DFT results

- SrLaAuIn (F-43m): PBEsol ΔHf -0.5 eV per atom
- NaLa2TaS6 (R3): r²SCAN+D3(BJ)-ATM (remark: doubtful: it includes the strain energy of another functional's geometry) ΔHf -1.9 eV per atom